Computed values

## tetragonal Zn$_5$Al$_4$ [I4/mmm, no. 139]
r2SCAN meta-GGA results
CIE L*: 89
color coordinate a*: 0.00
yellowness (b*): -8
colour coordinate C* (CIELAB): 8

## rhombohedral Li$_4$Ta$_3$NbO$_{12}$ [R3, no. 146]
r2SCAN shifted to the HSE06 gap results
index of refraction at 589 nm for light polarized perpendicular to the c-axis: 2.17
refractive index along the c axis at 589 nm: 2.13

## tetragonal YRh$_4$ZnGa$_2$ [P4/mmm, no. 123]
r2SCAN meta-GGA results
interband imaginary permittivity ε″ at 3 eV: 17
interband imaginary permittivity ε″ at 5 eV: 7.7

## orthorhombic SrEuAl$_3$O$_7$ [Cmm2, no. 35]
r2SCAN meta-GGA results
c-axis hole effective mass: 12 m_0
a-axis hole effective mass: 16 m_0

## monoclinic NaPb$_2$OsO$_6$ [P2$_1$/c, no. 14]
HSE06 hybrid DFT results
computed E$_g$ (one spin channel): 1.13 eV

## Y2ScAuO [P4/mmm]
r2SCAN meta-GGA results
mean Bader charge on yttrium atoms: 1.57 e
mean Bader charge on scandium atoms: 1.37 e
mean Bader charge on gold atoms: -2.92 e
mean Bader charge on oxygen atoms: -1.60 e

## hexagonal ScNi$_2$In [P6$_3$/mmc, no. 194]
r2SCAN meta-GGA results
Ni–Ni nearest-neighbor distance: 2.37 Å
nearest-neighbour Sc–Ni distance: 2.61 Å
nearest-neighbour Ni–In distance: 2.62 Å

## orthorhombic MgAg$_8$Sn$_2$ [Immm, no. 71]
r2SCAN meta-GGA results
heat of formation: 0.01 eV per atom

## Cu2CdI4 [P-42m]
r2SCAN+rVV10 results
atomic volume: 32.3 Å^3/atom

## rhombohedral Nd$_4$Si$_3$S$_{12}$ [R3c, no. 161]
r2SCAN meta-GGA results
ratio of bulk to shear moduli (K/G): 2.98
longitudinal sound velocity v$_L$: 4.60 km/s
shear wave velocity: 2.21 km/s
average elastic wave velocity v$_m$: 2.49 km/s
Debye temperature: 263 K
minimum lattice thermal conductivity: 0.63 W m-1 K-1

## rhombohedral La$_4$Zn$_2$GaAl [R-3m, no. 166]
r2SCAN meta-GGA results
electric field gradient (EFG) V$_{zz}$ at zinc nuclei: 0.00 ×10²¹ V/m²
electric field gradient (EFG) V$_{zz}$ at gallium nuclei: 0.21 ×10²¹ V/m²
EFG asymmetry parameter η at the Ga site: 0.00
size of the Ga NMR quadrupolar coupling C$_Q$: 0.879 MHz
highest nuclear quadrupole resonance frequency of gallium: 0.439 MHz
electric field gradient (EFG) V$_{zz}$ at aluminum nuclei: -0.09 ×10²¹ V/m²

## hexagonal UCoSn [P-62m, no. 189], tin-119 Mössbauer spectra
r2SCAN meta-GGA results
Sn isomer shift relative to CaSnO$_3$ or SnO$_2$: 1.68 mm/s
quadrupolar splitting for Sn: -0.67 mm/s
electric field gradient (EFG) V$_{zz}$ at tin nuclei: 7.10 ×10²¹ V/m²
EFG asymmetry parameter η at the Sn site: 0.95

## potassium red bronze (KMo$_3$O$_9$)
r2SCAN+U results
heat of formation: -2.00 eV per atom

## orthorhombic NpSeBr [Pmmn, no. 59]
r2SCAN+rVV10 results
average electron effective mass: 5.10 m_0

## triclinic MgTiSiO$_5$ [P1, no. 1]
r2SCAN meta-GGA results
splitting of the top two valence bands: 0.03 eV

## ErCo2Ge2 [I4/mmm, No. 139]
r2SCAN meta-GGA results
stiffness matrix element C$_{11}$: 212 GPa
stiffness matrix element C$_{12}$: 64.5 GPa
stiffness matrix element C$_{13}$: 95.6 GPa
stiffness matrix element C$_{33}$: 221 GPa
stiffness matrix element C$_{44}$: 79.6 GPa
stiffness matrix element C$_{66}$: 79.1 GPa

## Ca3MgP [P21/m]
r2SCAN+rVV10 results
remark: metallic, and in good metals electrons carry most of the heat
ratio of bulk to shear moduli (K/G): 1.64
longitudinal sound velocity v$_L$: 5.49 km/s
shear wave velocity: 3.18 km/s
average elastic wave velocity v$_m$: 3.53 km/s
Debye temperature: 338 K
minimum lattice thermal conductivity: 0.68 W m-1 K-1

## orthorhombic La$_6$GeSe$_4$ [Cmcm, no. 63]
r2SCAN+rVV10 results
density of states at the Fermi level: 0.57 per eV per atom

## Cu6AuSi2 [C2/m]
r2SCAN meta-GGA results
interband imaginary permittivity ε″ at 3 eV: 15
interband imaginary permittivity ε″ at 5 eV: 6.5

## cubic HfNbRu$_2$ [Fm-3m, no. 225]
r2SCAN meta-GGA results
optical reflectivity R at 450 nm: 53 %
optical reflectivity R at 550 nm: 53 %
optical reflectivity R at 633 nm: 51 %
optical reflectivity R at 650 nm: 51 %

## orthorhombic Mn$_2$Co$_2$GeSi [Pmc2$_1$, no. 26]
r2SCAN meta-GGA results
net spin moment: 1.33 Bohr magnetons per atom

## monoclinic RuO$_2$ [P2$_1$/c, no. 14]
r2SCAN meta-GGA results
plasma frequency ω$_p$: 0.81 eV
Fermi velocity v$_F$ (rms): 1.07 ×10⁵ m/s
product of resistivity and mean free path: 85.5 ×10⁻¹⁶ Ω m²
plasma frequency along the direction where it is lowest: 0.76 eV
ħω_p (max): 0.90 eV
product of resistivity and electron mean free path along the most favourable axis: 69.1 ×10⁻¹⁶ Ω m²
observed: RuO2 (P42/mnm): plasma energy 5.22 eV (Drude term of Drude-Lorentz fit, bulk)

## K3HTe [Pm-3m]
r2SCAN+rVV10 results
n-type DOS effective mass: 1.0 m_0
300 K effective density of conduction-band states N$_C$: 2.6e+19 cm^-3
energy difference between the first and second conduction bands: 0.00 eV
hole effective mass m$_h$*: 1.4 m_0
hole density-of-states effective mass: 4.6 m_0
effective density of states in the valence band at 300 K: 2.4e+20 cm^-3

## monoclinic PuZrN$_2$Te [P2$_1$/m, no. 11]
r2SCAN meta-GGA results
site-projected magnetic moment of Pu: 3.67 μ_B
site-projected magnetic moment of Te: -0.08 μ_B